compound & space group & system & functional & remark & result \\
\hline
GeO2 & R32 & - & DFT-PBE & doubtful & mean distance to the nearest neighbour 1.774 Å; mean distance from Ge to its 4 nearest neighbours 1.777 Å \\
Cd2SnO4 & Pbam & (0 1 0) surface, d_slab = 10.0 Å & DFT-PBEsol & - & mean distance to the nearest neighbour 2.101 Å; distance between the film's outermost nuclei 8.633 Å; shortest distance between two atoms 2.040 Å \\